clean C54-TiSi₂(001) with adsorbed WCl₅, undissociated, 0.64 molecules/nm²; r²SCAN+rVV10 (remark: the thin slab distorts; the surface is metastable, as it has a lower form; at best metastable, as a reacted form is lower in r2SCAN+rVV10); adsorption-induced deformation energy of the surface: 0.53 eV; E(adsorbate in adsorbed geometry) − E(relaxed free adsorbate): 3.56 eV; interaction energy between the distorted adsorbate and distorted surface: -10.85 eV; nonlocal dispersion component of E_ads: -0.71 eV; zero-point vibrational energy difference upon adsorption: 0.02 eV; highest harmonic vibrational frequency of the adsorbate: 360 cm⁻¹
NiCl2(10-14) with one added NiCl2 unit, reaction Ni(THF)2* + 2 Cl* → NiCl2(THF)2(g) at the added Ni atom (originally bonded to 4 Cl), 1.44 nm² cell; HSE06-D3(BJ)//r²SCAN+rVV10 (remark: not checked against measurements); etch product desorption energy: 1.97 eV
scandium-doped HfO₂ in the polar Pca2_1 phase, Sc on 12.5% of cation sites with compensating V_O on 3.12% of O sites, ε = +2% (biaxial), (001) film, Hf₂₈Sc₄O₆₂ SQS supercell, uniform P reversal, spacer and polar layers trading places; DFT (LDA) (remark: the same calculation in r2SCAN+rVV10 missed its lab check; real films switch at far lower fields); Ec,int from the path's maximum slope, forward direction: 23.2 MV/cm; intrinsic coercive field for backward switching, from the steepest slope of the energy path: 16.3 MV/cm
zircon-type ZrSiO₄, lanthanum–vacancy defect pair (La_{Zr}–V_{O}), net charge -2, electron spin 1/2, roughly Cs local symmetry; PBEsol on HSE06 geometries; total lanthanum spin population: 0.12 electrons; total oxygen spin population: 0.23 electrons; total silicon spin population: 0.12 electrons; total zirconium spin population: 0.53 electrons
cubic SrTiO₃ (Pm-3m) with La at 12.5% of the Sr positions and a dopant density of 2.1 × 10²¹ /cm³, periodically repeated neutral dopants, lattice constants fixed at the undoped r2SCAN values, no SOC; DFT-r2SCAN (remark: the same calculation in HSE06 missed its lab check; forms that distort the whole host were lower); optical effective mass of the undoped host in the rigid-band approximation at the same electron concentration: 0.783 mₑ; unscreened intraband plasma energy ħω_p of the dopant-free host with the Fermi level rigidly shifted to the same electron density: 1.92 eV
ordered Hf₀.₅Zr₀.₅O₂ (Pc, No. 7), sulfur replacing oxygen (S_{O}), polar orthorhombic phase, Hf and Zr in alternate (001) planes, charge +1, spin 1/2, on the O site with 2 Hf and 1 Zr at a mean 2.11 Å, about C1 symmetry, nucleus: S with 2 Hf at 2.37 to 2.47 Å, 1 Zr at 2.50 Å and 2 O at 2.60 to 2.65 Å, part of the defect and with the most spin; DFT-HSE06 (remark: this charge is never the stable one); ³³S nuclear quadrupole coupling constant: -37.4 MHz; η: 0.11; spin-up minus spin-down electron count in the atom's Voronoi cell: 0.654 electrons; integrated s spin density inside the atomic PAW sphere: 0.015 electrons; spin-up minus spin-down p occupation in the atom's PAW sphere: 0.434 electrons
reaction MoO₂Br₂* + SiI₃* → MoO₂Br* + SiBrI₃* on hexagonal MoSi₂(10-11) with Si termination; rev-vdW-DF2 (remark: this method puts whole depositions too far uphill; the surface itself rearranges; an adsorbate has partly split); ΔrE for separately adsorbed species: 1.08 eV
Ir(100) surface reaction Cp + O → cyclo[CCHCHCHCH] + OH (all species adsorbed); rev-vdW-DF2 (remark: this method missed its lab check); activation energy Ea (reference: reactants adsorbed separately): 1.08 eV
PdSi (Pnma, No. 62), isolated [010] wire in vacuum, 0.47 nm in diameter,, 4 atoms per unit cell, composition Pd₂Si₂; PBEsol on rescaled r²SCAN geometries; calculated band gap energy Eg: 0.15 eV; vs measured: undoped PdSi (B31, Pnma): band gap = 0 eV (a metal, no gap)
Cu substituting for Sc at the coincidence interface of Al3Sc(111) with Ta-terminated WC-type TaN(0001), one solute atom per 0.87 nm², matched at 1:4 surface cells, rotated by 0°, TaN strained by -1.6% and -1.6%; RPBE (remark: the same calculation in r2SCAN missed its lab check; an idealized interface, with no sites tried inside the TaN; the conductor would break within itself first); ΔW_sep per solute atom (Rice-Wang), solute on the TaN fracture surface, negative for embrittlement: 0.39 eV
Hf(NH₃)Br₂* → Hf(HBr)(NH₂)Br* on Hf/N-terminated HfN(100); harmonic transition-state theory on optB88-vdW//rev-vdW-DF2 (remark: the same calculation in rev-vdW-DF2 missed its lab check on barriers; only an estimate, as no saddle converged); log10 of the rate constant of the forward reaction in s⁻¹ at 200 °C: -2.7; log10 of the rate constant of the forward reaction in s⁻¹ at 300 °C: 0.0; log10 of the rate constant of the forward reaction in s⁻¹ at 400 °C: 1.9; log10(k_−1/s⁻¹), reverse step, T = 300 °C: 11.4
a-TiO₂, reaction Ti-O + H2S → Ti-SH + H-O of one molecule with one Ti-O bond, single typical site: bond length 1.96 Å, Ti under attack with 6 O neighbors, departing O with 3 Ti neighbors and angles to the bond of 99° and 102°; r²SCAN+rVV10 (remark: a learned potential made the glass; other bonds change too); change in zero-point energy on forming the prereaction complex from the gas-phase molecule and the empty glass: 0.17 eV
Zr at the coincidence interface of Mo(110) with Ru(0001), one solute atom per 1.05 nm², matched at 15:16 surface cells, rotated by 24.7°, Ru strained by 3% and 0.9%; DFT-PBEsol (remark: not checked against measurements; an idealized interface, with no sites tried inside the Ru); energy change on moving the solute from a substitutional site in bulk Mo to the most stable segregation site: -0.36 eV
uncovered (0001) face of ruthenium, C atom (bonded to H and 2 C, and to Ru of the surface; C-C 1.44 to 1.45 Å, C-surface Ru 2.42 Å) of intact adsorbed Mo(C6H6)2, areal coverage of 0.99 per square nanometer; r²SCAN+rVV10 (remark: partly dissociated, with a bond stretched by over 18%; at best metastable, as a reacted form is lower); r(C-H): 1.10 Å; height relative to the topmost heavy atom of the surface before adsorption: 2.0 Å
amorphous indium gallium zinc oxide with an atomic ratio of In:Ga:Zn = 3:2:1, O atom (neighbours Ga at 1.88 Å (which has 5 O), Zn at 1.98 Å (4 O), In at 2.12 Å (6 O), Ga at 2.22 Å (5 O)), pristine structure from quench run 4, 1 eV line broadening, absolute energy scale set by the measured peak of ZnO; r²SCAN with half a core hole (remark: such values missed their lab check; a learned potential made the glass); O K-edge absorption onset at a cross section of 0.25 Mb: 532.50 eV; E_centroid (O K-edge XAS, 528–548 eV): 539.32 eV; 1st peak energy in O K-XANES (of 3 peaks): 534.9 eV; position of the 2nd of 3 oxygen K-edge absorption peaks: 538.9 eV; energy of the 3rd of 3 absorption maxima at the oxygen K edge: 543.7 eV
m-ZrO₂, palladium replacing zirconium (Pd_{Zr}), net spin moment: 1 μB for charge +1, 0 μB for charge 0; DD-r²SCAN (remark: the same atoms are lower as another defect); total mass-weighted distortion ΔQ (+1/0): 2.62 amu^½ Å; largest atom displacement on changing charge state, +1/0: 0.18 Å
α-Al2O3 (R-3c), C on O's site, charge -1, 1 unpaired electron; r²SCAN + T-matrix (remark: not checked against measurements; the defect's scattering is probably a little low; a charged defect's resonance can depend on the cell's size; leaves out scattering by the defect's spin or reorientation); lowest phonon scattering resonance frequency (sharp or broad) from phase-shift analysis: 7.9 THz
hydroxylated rutile SnO2(110), with 4.7 terminal OH and 4.7 bridging OH per nm², C atom (in CH4GaO; bonded to 3 H and Ga) of the adsorbed product of the step O-GaMe2* + H2O → O-GaMe(OH)* + CH4 (earlier: GaMe3 binds at O-H and loses Me as CH4), coverage 0.78 per nm²; HSE06 ΔSCF on r²SCAN+rVV10 geometries (remark: its lab check passed, but had no case like this; the product may have lower forms); EB(C 1s) (adsorbate-free surface E_vac = 0, calibrated to one experimental line): 289.38 eV
ZrSi2 (Cmcm), F migration by the interstitial mechanism, in the fastest direction, along [100], under 1 bar of F2, as if the solution stayed dilute and no compound formed; RPBE + harmonic transition-state theory on rescaled r²SCAN geometries and vibrations (remark: not checked against measurements; beyond the dilute limit, so only a formal value); log₁₀ of the permeability Φ (atoms m⁻¹ s⁻¹) at 100 °C: 15.3
rearranged form of fluorinated β-Ga2O3(010), with terminal F and bridging F, recoil ejection of GaF from the surface, Ga at z_top − 1.57 Å (z_top = highest atom), GaF kicked as one unit along the outward normal with its shared ligands, bonded to the surface via 2 Ga-O, 3 Ga-F and 1 F-Ga, A = 1.37 nm², T = 0 K, 14.49 eV recoil, single trajectory, fragment = kicked atoms + ligands that went with them − any that came off; r²SCAN molecular dynamics; rise of the departing fragment at 112.87 fs: 3.52 Å; rise of the departing fragment at 143.93 fs: 4.04 Å; rise of the departing fragment at 164.51 fs: 4.54 Å; rise of the departing fragment at 185.03 fs: 5.03 Å; rise of the departing fragment at 211.72 fs: 5.52 Å
uncovered (111) face of aluminum, surface Al atom (bonded to 6 Al, and to Cl of the adsorbate; 0.3 Å above the adsorbate-free surface's top heavy atom) beside the adsorbed product of the step AlCl3 → AlCl2* + Cl*, areal coverage of 0.91 per square nanometer; r²SCAN+rVV10 (remark: the product may have lower forms); smallest bond length d(Al–Al): 2.80 Å; upper end of the Al–Al bond-length range: 2.88 Å; Al–Cl bond length to the adsorbate: 2.19 Å
Ga7AlAs8 (F-43m), Re on Ga's site, an ordered alloy, on the 4a site with 4 As neighbours at a mean 2.46 Å; r²SCAN with HSE06 band edges (remark: spin-orbit coupling matters here, and is left out; less sure for a partly filled d or f shell; a charge may not be stable); ε(2+/+) − Ev: 0.00 eV; Ec − ε(2+/+): 1.48 eV
Si dangling bond back-bonded to one Ge, one O and one Si near the interface of HfO₂/SiO₂ on Si₀.₅Ge₀.₅(001) pseudomorphically strained to Si, 0.7 Å into the Si0.5Ge0.5 from interface 1, the upper (001) face of Si0.5Ge0.5 against SiO2, total charge 0, reaction: Si• + HF → Si-F + H; DFT-HSE06 (remark: one path at one site in one model; an end point may not be fully relaxed; not checked against measurements); total-energy change from separated reactants to separated products: -0.03 eV
IrAl (Pm-3m), Ag migration by the vacancy mechanism, on Al's site, paired with a vacancy of Al; DFT-r2SCAN (remark: this method missed its lab check; the ideal crystal is unstable in this method; may not be converged with the cell's size); extrinsic diffusion activation energy (fixed vacancy concentration): 2.90 eV
BP (F-43m, No. 216), pure shear stress on the (111) plane in the [-1-12] direction; DFT-r2SCAN; volume strain εV under 21% applied shear strain: 0.8 %; volume strain εV under 24.5% applied shear strain: 1.0 %; volume strain εV under 26.2% applied shear strain: 1.2 %; volume strain εV under 28% applied shear strain: 1.4 %; volume strain εV under 31.5% applied shear strain: 3.0 %
product complex for the gas-phase ligand-exchange reaction Ta(CH₃)₂F₃ + Al(CH₃)₃ → Ta(CH₃)₃F₂ + Al(CH₃)₂F, spin multiplicity 1; ωB97X-D3(BJ); Al-F internuclear distance for the bond formed in going from reactants to products: 1.77 Å; Mayer bond index of the Al-F bond that the reaction creates: 0.68
OH-terminated α-cristobalite SiO₂(101) with 4.9 OH nm⁻² as single silanols, reaction O-H* + BEt3 → O-BEt2* + C2H6 (first ligand exchange), 1.63 nm² surface cell; HSE06-D3(BJ)//r²SCAN+rVV10; lowest unoccupied orbital energy of the slab on the vacuum scale after the step, once any gaseous product has left: -1.25 eV
amorphous indium gallium zinc oxide with an atomic ratio of In:Ga:Zn = 1:3:6, O atom (neighbours Ga at 1.90 Å (which has 3 O), Zn at 1.97 Å (4 O), Zn at 2.09 Å (5 O), Zn at 2.20 Å (4 O); 2.43 Å from the defect) at an O vacancy with one H 2.3 Å away (charge 0; as H on metal; the missing O was bonded to 1 Ga and 2 Zn; the metals nearest to the vacant site are Ga at 1.7 Å, Zn at 1.8 Å, Zn at 2.2 Å, Zn at 2.6 Å and Ga at 3.2 Å); LAK on r²SCAN geometries (remark: a learned potential made the glass; this form is never the stable one in HSE06); local s spin magnetization inside the PAW sphere: 0.001 electrons; on-site p spin magnetisation within the PAW radius: 0.035 electrons
Ni (Fm-3m, No. 225), under uniaxial tension along [211], all other stress components relaxed; DFT-PBEsol (remark: past the first instability in PBEsol); shortest Ni–Ni bond length at peak stress among bonds present in the unstrained crystal: 2.36 Å; longest Ni–Ni bond length at peak stress (bonds as defined in the unstrained crystal): 2.81 Å
W₂C (P-31m, No. 162), yttrium replacing tungsten (Y_{W}), element-rich limits at μi = μi(pure element) or where a vacancy formation energy reaches zero, other compounds neglected; PBEsol on r²SCAN geometries (remark: not checked against measurements); solution energy of Y under W-rich conditions, relative to bulk Y: 0.22 eV; solution energy of Y under C-rich conditions, relative to bulk Y: 0.11 eV
oxidation of the In–Sb bond in the InSb cluster model InCl₂(H₂O)-SbH₂ by Br₂ in aqueous solution, explicit solvation by 3 further H2O, 1 mol/L etchant, a pathway other than the lowest identified, oxidation proceeding in one step; ωB97M-V/SMD//B3LYP-D4 (remark: this method missed its lab check; the metal has fewer neighbors than in many solids, so may react far more easily than its film; the metal may hold too few waters; ωB97M-V's barriers on metals are below measured ones); ΔG‡(25 °C, largest rise from reactants or any earlier minimum): 35.7 kJ mol⁻¹
bare Rh(111), O atom (in Cl2OW; bonded to W, and to Rh of the surface) of reacted WOCl4 (split into Cl2OW (on Rh) and 2 × Cl (on Rh)), coverage 1.01 per nm²; r²SCAN+rVV10 (remark: other products may be lower); r(O-W): 1.74 Å; distance from adsorbate O to the bonded surface Rh atom: 2.20 Å; height relative to the topmost heavy atom of the surface before adsorption: 2.2 Å